We ran r2SCAN on HSE06 geometries on a Cd-for-Ge substitution (CdGe) in argutite (germania) (charge 0, spin 1, about D2h symmetry, nucleus: Ge with 6 O at 1.84 to 1.93 Å, 2.94 Å from the atom with the most spin, mean of 2 alike) and found that its quadrupole coupling eQVzz/h of ⁷³Ge is -25.8 MHz and its net spin on the atom (in its Voronoi cell) is -0.004 electrons.